1. trigonal Y₂CdSe₄ [#156], under 1.5 GPa: GGA-PBEsol theoretical energy gap 0.32 eV
2. PbO, nanosheet, biaxial strain ε∥ = +1.5%: GGA-PBEsol theoretical energy gap 2.68 eV
3. monoclinic Rb₂NaAgTi₂O₆ [#5]: HSE03 theoretical energy gap 3.73 eV
4. cubic perovskite SrTiO₃, +1.5% uniaxial deformation along [111]: GW (G₀W₀@PBE) theoretical energy gap 3.13 eV [expt.: unstrained SrTiO3 (Pm-3m): band gap = 3.2 eV (bulk)]